## PtNi₂Si₄ [R3̄m]
r2SCAN results
C33: 395.6 GPa
C44: 86.94 GPa
ν_VRH: 0.320
longitudinal sound speed in the polycrystalline material: 6.124 km s⁻¹
shear sound speed (polycrystalline): 3.149 km s⁻¹
θD from elastic constants: 440.2 K

## K₂TeI₆ [R3̄]
rVV10 results
C33: 20.70 GPa
C44: 6.19 GPa
ν_VRH: 0.387

## Ge6SnSSe6 [R3m]
r2SCAN results
C33: 21.80 GPa
C44: 26.95 GPa
ν_VRH: 0.235
longitudinal sound speed in the polycrystalline material: 3.290 km s⁻¹
shear sound speed (polycrystalline): 1.936 km s⁻¹
θD from elastic constants: 221.2 K

## TiPd7 [P-6m2]
r2SCAN results
C33: 317.7 GPa
C44: 38.15 GPa
ν_VRH: 0.372
longitudinal sound speed in the polycrystalline material: 4.850 km s⁻¹
shear sound speed (polycrystalline): 2.190 km s⁻¹
θD from elastic constants: 298.9 K